Calculated properties

We ran HSE06-D3(BJ)//r²SCAN+rVV10 on the reaction La-O-H* + Hf(NMe2)4 → La-O-Hf(NMe2)3* + HNMe2 (next cycle's ligand exchange; following O-H* + LaCp3 → O-La(C5H5)2* + CpH and then O-La(C5H5)2* + H2O → O-La(C5H5)(OH)* + CpH and then O-La(C5H5)(OH)* + H2O → O-La(OH)2* + CpH; the grafted La is bonded to two O and two OH of the surface) on α-cristobalite SiO2(101) with 4.9 single silanols per nm² (1.63 nm² cell) (remark: r2SCAN+rVV10 missed its lab check on barriers; a barrierless path may exist; a lower path may exist; other bonds change too) and found that its barrier height referenced to the adsorbed state is 0.82 eV.
We ran r²SCAN+rVV10 on the reaction H* + H* → H2(g) (recombinative desorption) at two neighbouring rebonded atoms at a step's foot (Si-H and Si-H) on stepped Si(001)-(2×1) with rebonded SB steps, Cl-terminated except at the reaction site (4.73 nm² surface cell) (remark: this method missed its lab check on barriers) and found that its activation energy Ea is 2.35 eV, its reverse barrier from the adsorbed products is 0.05 eV and its Ea,overall incl. desorption (largest energy increase from any state to a later one) is 2.35 eV.